Calculated properties

1. BiIrCl6 (space group C2): r2SCAN+rVV10 field gradient Vzz (Bi) 17.8 ×10²¹ V/m², field gradient's asymmetry (Bi) 0.20, quadrupole coupling size (Bi) 182 MHz, highest NQR line (Bi) 30.2 MHz
2. monoclinic Tl3La2YS6 (space group C2/m): r2SCAN+rVV10 volume 27.8 Å³ per atom
3. triclinic C11H14ClNO3S (space group P-1): r2SCAN+rVV10 quadrupole coupling size (S) 9.03 MHz, highest NQR line (S) 4.53 MHz, field gradient Vzz (Cl) 36.0 ×10²¹ V/m², field gradient's asymmetry (Cl) 0.17, quadrupole coupling size (Cl) 71.1 MHz, highest NQR line (Cl) 35.7 MHz
4. trigonal Sr3CeFe2O9 (space group P-3m1): r2SCAN+U electrons per atom (filled shells, Ce 5d) 1.6, band centre from the Fermi level (filled shells, Ce 5d) -3.50 eV, electrons per atom (filled shells, Ce 4f) 0.9, band centre from the Fermi level (filled shells, Ce 4f) -2.11 eV, electrons per atom (filled shells, Fe 3d) 5.6, band centre from the Fermi level (filled shells, Fe 3d) -6.08 eV
5. monoclinic Ba6Ca2RuIr3O18 (space group Cm): DFT-r2SCAN states at Fermi level with spin-orbit coupling 0.34 per eV per atom
6. monoclinic Zr3Fe4As4 (space group Pm): DFT-r2SCAN electrons per atom (filled shells, As 4p) 3.8, band centre from the Fermi level (filled shells, As 4p) -4.21 eV
7. monoclinic ErScO2Se (space group P21/m): DFT-r2SCAN electron density of states mass 1.3 m_e, effective density of conduction states at 300 K 3.9e+19 per cm³, distance to the next conduction band 0.00 eV, hole mass 0.75 m_e, hole density of states mass 1.9 m_e, effective density of valence states at 300 K 6.7e+19 per cm³
8. monoclinic PuTiBr6 (space group C2/m): r2SCAN+U+rVV10 nearest neighbours (Ti–Br) 2.57 Å, nearest neighbours (Pu–Br) 2.86 Å
9. orthorhombic SrNi10P6 (space group Pnma): DFT-r2SCAN absorption of a small sphere in water (400 to 700 nm) 20 μm²/μm³, absorption of a small sphere in water (700 to 1350 nm) 4.8 μm²/μm³
10. monoclinic Cu5Te2Se2 (space group C2/m): DFT-r2SCAN electrons per atom (filled shells, Cu 3d) 9.7, band centre from the Fermi level (filled shells, Cu 3d) -2.64 eV, electrons per atom (filled shells, Te 5s) 1.9, band centre from the Fermi level (filled shells, Te 5s) -11.46 eV, electrons per atom (filled shells, Te 5p) 4.5, band centre from the Fermi level (filled shells, Te 5p) -3.05 eV
11. YAu7Al5 (space group Imm2): DFT-r2SCAN reflectance (450 nm) 61 %, reflectance (550 nm) 67 %, reflectance (633 nm) 68 %, reflectance (650 nm) 69 %
12. tetragonal Ba2UO2N2 (space group I4/mmm): DFT-r2SCAN distance to the next valence band 1.33 eV
13. triclinic C13H18N2O3Sn (space group P-1): r2SCAN+rVV10 calculated band gap 2.30 eV
14. orthorhombic K2ZnGe2O6 (space group C2221): DFT-r2SCAN hole mass (along c) 2.2 m_e, hole mass (along a) 7.0 m_e, hole mass (along b) 11 m_e
15. cubic Fr2TlFeF6 (space group Fm-3m): r2SCAN+U sizes of spin moments (with spin-orbit coupling, Fe) 4.08 μB
16. rhombohedral VMnRu4Si2 (space group R-3m): DFT-r2SCAN log moment slope with log volume 0.38, hydrostatic bulk modulus 262 GPa